First-principles data

crystal, symmetry, case, method, calculated bandgap [eV], measured
SbSe3Sr, "R-3, #148", "nanosheet, 1 layer", HSE06@PBE, 2.1, -
R8 Si, "R-3, #148", "(11-20) surface, 7.0 Å film, hydrogen-capped", DFT-LDA, 1.2, "bulk Si (crystalline, Fd-3m): band gap 1.1 eV"